Calculated properties

gaseous CF3CF2CHF2⁺, doublet, cation of: 1,1,1,2,2,3,3-heptafluoropropane / ωB97X-D3(BJ) / maximum Hirshfeld net spin (α − β) at any one fluorine centre 0.10 / Hirshfeld spin population on the CH group 0.28 / lowest Hirshfeld spin population on one C atom that bears no H 0.04 / highest Hirshfeld spin population on one C atom that bears no H 0.27
cubic molybdenum [Im-3m], Os on Mo's site at the coherent twin boundary on (112) / RPBE on r2SCAN geometries (remark: not checked against measurements) / ΔE_seg (site adjacent to the fault plane, nearest position, negative = segregation favored) -0.363 eV / ΔE_seg (most favorable site near the fault, negative = segregation favored) -0.380 eV
ZB indium phosphide, In vacancy defect, charge -2, spin 1/2, about C3v symmetry, nucleus: In with 4 P at 2.51 to 2.59 Å, 4.9 Å from the atom with the most spin, mean of 6 alike / hybrid DFT (HSE06) (remark: the isotropic part lacks core polarization) / ¹¹⁵In isotropic hyperfine constant -7.51 MHz / anisotropic ¹¹⁵In hyperfine interaction constant b (A∥ = a + 2b) 0.20 MHz
one Cl2 molecule on free-standing monolayer h-BN with a ten-atom hole (two fused rings) whose 8 rim atoms each carry one H, the relaxed defect's two sides differ, and one is called the upper, dissociated / r2SCAN+rVV10 (remark: bonds of the sheet break open; the molecule pulls one of the sheet's atoms from its place; HCl comes free of the sheet; one such state, which may not be the lowest) / Bader charge of the molecule's atoms together -1.07 e / closest Cl(molecule)···B(sheet) contact 1.81 Å / closest Cl(molecule)···H(sheet) contact 1.29 Å / total m_spin 0.00 μB